DFT results

bare Cu(100) surface, ordered monolayer of the carboxylic acid C13H10O2 (R-COOH → RCOO* + ½ H2, R = biphenyl-4-yl), 3.94 molecules per nm², 2 per cell / rev-vdW-DF2 (remark: this kind of calculation missed its lab check) / monolayer thickness (top atom of the uncoated surface to top atom of the molecules, excluding H): 10.7 angstrom
bare Rh(111) surface, ordered monolayer of the carboxylic acid C8H8O2 (R-COOH → RCOO* + ½ H2, R = benzyl), 3.22 molecules per nm², 1 per cell / rev-vdW-DF2 (remark: this kind of calculation missed its lab check) / monolayer thickness (top atom of the uncoated surface to top atom of the molecules, excluding H): 6.3 angstrom